{"compound": "Zn2NF (zinc nitride fluoride)", "space_group": "I-42d", "method": "r2SCAN meta-GGA", "volume [Å³/atom]": 13}
{"compound": "V2Co3Ru", "space_group": "Cmmm", "method": "r2SCAN meta-GGA", "quadrupole coupling size (Ru) [MHz]": 9.77, "highest NQR line (Ru) [MHz]": 2.77}